vdW-DF-C09 gives GaAl₂ZnLa in I4mm a volume of 19.7 Å³/atom.